Simulation summary

According to optB86b-vdW on r2SCAN geometries, vacancy-mediated Ag diffusion in hafnium carbide (HfC) (Fm-3m) (on C's site, paired with a vacancy of C) (remark: not checked against measurements) has an E_b(solute–vacancy), with E_b > 0 for attraction of 0.16 eV.